{"formula": "GeSi2N4", "sg": "Cc", "case": "neutral Ge-on-Si antisite defect (site 1 of 2), 28-atom cell, from the pure elements", "xc": "PBE", "ΔEf [eV]": 2.28}
{"formula": "AgCuNiSn", "case": "(110) film, about 9 Å thick, with Sb for the outermost Sn", "xc": "r2SCAN+SOC", "electron work function [eV]": 4.36}
{"formula": "o-hafnia", "sg": "Pca2_1", "case": "(010) surface, 15.0 Å film", "xc": "r²SCAN", "calculated band gap Eg [eV]": 4.14, "experiment": "bulk HfO2 (monoclinic, P21/c): band gap = 6.0 eV (approximate)"}
{"formula": "PdAs2", "sg": "Pa-3", "xc": "r²SCAN", "DOS near EF (about ±0.4 eV) [states/eV per atom]": 0.206}
{"formula": "sodium octafluoroprotactinate(V) (Na3PaF8)", "sg": "I4/mmm", "xc": "LDA", "calculated maximum gap around the Fermi energy [eV]": 4.514, "calculated energy gap between occupied and unoccupied states [eV]": 4.514}
{"formula": "CuAl2-type iron digermanide", "case": "(101) surface, 9.4 Å film", "xc": "PBEsol", "remark": "not the ground state", "DOS near EF (about ±0.2 eV) [states/eV per atom]": 0.588, "electron spin polarization in an energy window around EF [%]": -29.92, "maximum site-projected spin moment [Bohr magnetons]": 1.567}
{"formula": "ZrCoNiSi2", "sg": "I-4m2", "case": "(100) surface, 7.4 Å film", "xc": "PBEsol", "calculated band gap Eg [eV]": 0.00}
{"formula": "NiAgIn4", "sg": "I422", "case": "(100) surface, 13.3 Å film", "xc": "PBEsol", "electron work function [eV]": 4.03}
{"formula": "ScAgGe", "sg": "P-62m", "case": "(10-10) surface, 3.9 Å film", "xc": "r²SCAN", "electron work function [eV]": 4.12}
{"formula": "copper chromium disulfide (CuCrS2)", "sg": "R3m", "case": "Ni incorporated on the Cu sublattice, 1 in 7", "xc": "PBEsol", "cell spin magnetic moment [Bohr magnetons]": 20, "maximum site-projected spin moment [Bohr magnetons]": 2.796}
{"formula": "HfSeS", "sg": "Cm", "case": "isolated sheet, 2 layers", "xc": "r2SCAN+D3(BJ)", "⟨dNN⟩ [Å]": 2.574, "out-of-plane distance between the outermost atoms [Å]": 9.292, "mean layer spacing [Å]": 6.113}
{"formula": "HfZrSi2O8", "sg": "I-4m2", "case": "neutral O vacancy (site 2 of 2), 36-atom cell, from the pure elements", "xc": "PBE", "ΔEf [eV]": 5.65}
{"formula": "ordered Sn0.25Ge0.125Si0.625", "sg": "Cm", "xc": "GFN1-xTB (tight binding)", "atomic volume [Å³ per atom]": 24.3}
{"formula": "HfZrCl8", "sg": "P2", "xc": "HSE06@PBE", "calculated band gap Eg [eV]": 5.23}
{"formula": "Fe3Ni2", "sg": "C2/m", "case": "(110) surface, 3.8 Å film", "xc": "EAM (force field)", "γ_surf [J/m2]": 1.77}
{"formula": "palladium diantimonide (PdSb2)", "sg": "Pa-3", "case": "(111) surface, 7.5 Å film", "xc": "PBEsol", "DOS near EF (about ±0.4 eV) [states/eV per atom]": 0.418}